Simulation summary

compound	space group	theory	result
TaW8Mo3	C2/m	r2SCAN	colour CIELAB (L*) 80; colour CIELAB (a*) 1; colour CIELAB (b*) 2; colour CIELAB (C*) 3
CrFe4Pt	F-43m	r2SCAN	interband ε2 (0.5 eV) 24; interband ε2 (0.75 eV) 56; interband ε2 (1 eV) 65; interband ε2 (1.25 eV) 39; interband ε2 (1.5 eV) 36; interband ε2 (2 eV) 22